Simulation summary

1. C11b niobium disilicide (I4/mmm, No. 139), (103) surface: r2SCAN WF 4.4 eV [observed: NbSi2 (P6222): work function = 4.34 eV]
2. Ni2W2O9 (Cmc21, No. 36): r2SCAN+U modulus of rigidity 39 GPa, elastic modulus (E) 84 GPa
3. Mn3Sn (Pm-3m, No. 221): LDA energy gain of the unstrained magnetic order over the lowest-energy collinear order 59.7 meV per magnetic atom
4. YRhH6 (R-3m, No. 166): r2SCAN crystallographic density D_x 5.00 g/cc, cohesive energy (E_coh) 3.40 eV per atom
5. YCuAlP (R3m, No. 160): r2SCAN+rVV10 heat of formation -0.8 eV per atom
6. Cu7O3 (Cmce, No. 64): r2SCAN average volume per atom 12 Å3/atom
7. MnRu3Ge6 (P-4c2), no spin: r2SCAN theoretical band-gap energy 0.0 eV
8. ZrTa2N2 (P63/mmc), (10-10) surface: PBEsol WF 3.7 eV